Q: What does GGA-PBEsol give for the Ir-Co-Ni compound IrCo$_{2}$Ni (space group P4/mmm) (16 GPa)?
A: The net magnetization is 1.0 μ_B/atom.

Q: What does LAK give for Co$_{6}$ZrSiGe$_{5}$ (space group P6mm) (-3% isotropic strain within the (0001) plane)?
A: The average volume per atom is 13 A^3/atom.